First-principles data

r2SCAN+rVV10 predicts that triclinic RuCl2F5 (P-1) has a Fermi-level spin polarization of 69 %. DFT (r2SCAN) predicts that trigonal ordered K0.5Na0.5CuSe (P-3m1) has a first-neighbor distance r(Cu–Se) of 2.38 Å, a first-neighbor distance r(Na–Cu) of 3.11 Å and a first-neighbor distance r(K–Se) of 3.39 Å. r2SCAN+rVV10 gives CdIrCl6 (C2) a net spin moment of 0.12 μB/atom. DFT (r2SCAN) predicts that monoclinic Ba2LaBiO6 (P2_1/c) has a magnitude of e²qQ/h at the La site of 12.6 MHz, a highest pure quadrupole resonance frequency of lanthanum of 2.51 MHz, an electric field gradient Vzz at Bi of 1.71 ×10²¹ V/m², a (Vxx − Vyy)/Vzz at the Bi site of 0.92, a magnitude of e²qQ/h at the Bi site of 17.4 MHz and a highest pure quadrupole resonance frequency of bismuth of 2.69 MHz. DFT (r2SCAN) gives CaBiO3 (C2/c) a second-order elastic constant C46 of 2.0 GPa. r2SCAN+rVV10 gives triclinic Ag3Cr(NH3)6(CN)6·2H2O (P-1) an occupation n_2p per O atom of 5.0, an O 2p-band center vs. VBM (occupied states) of -4.67 eV, an occupation n_2p per N atom of 4.0, a N 2p-band center vs. VBM (occupied states) of -4.81 eV, an occupation n_1s per H atom of 0.4 and a H 1s-band center vs. VBM (occupied states) of -7.45 eV. r2SCAN+U predicts that monoclinic Tl2UCl6 (C2/m) has an electron DOS effective mass of 15 m0, a Nc at 300 K of 1.4e+21 per cm³, an energy offset of the next same-spin conduction band of 0.00 eV, a separation between Ec↑ and Ec↓ of 0.88 eV, a hole effective mass mp* of 13 m0 and a hole density-of-states effective mass of 7.3 m0. DFT (r2SCAN) predicts that rhombohedral KPmO2 (R-3m) has an in-plane (ab) hole effective mass of 1.9 m0 and a m*h,∥c of 7.0 m0. DFT (r2SCAN) predicts that Y2Ir4CuGe3 (P-4m2) has a formation enthalpy of -0.75 eV/atom. hybrid DFT (HSE06) predicts that monoclinic NaLiWF6 (C2/c) has a maximum absolute local magnetic moment on W (atomic-sphere integration) of 0.93 μ_B. DFT (r2SCAN) gives orthorhombic TiIrGa2 (Cmcm) a total DOS at the Fermi energy calculated with SOC of 0.43 per eV per atom. DFT (r2SCAN) gives hexagonal Sc3Zr3FeSb2 (P-62m) an absolute value of the spin moment μS at the Fe site (SOC included) of 2.22 μ_B and a net spin magnetic moment including spin–orbit interaction of 3.06 μB per formula unit.